1. MgZnO2 (Pmc21) with Ta on 6.25% of the Zn sites (1.3×10²¹ cm⁻³), ordered alloy, periodic array of neutral dopants, at the undoped r2SCAN lattice, site symmetry m, no spin-orbit coupling: HSE06 on r2SCAN geometries (remark: not checked against measurements; another form is close in energy, and other methods may prefer it; its carriers are neither clearly free nor bound) band centre of the second-lowest Ta d impurity band in the conduction band above the VBM 6.43 eV, E_min − E_VBM of the second-lowest Ta d level in the conduction band 6.24 eV, top of the second-lowest Ta d level in the conduction band above the valence band edge 6.63 eV, fractional occupation of the second-lowest Ta d level in the CB 0.0 %, Ta weight of the second-lowest Ta d level in the CB 49 %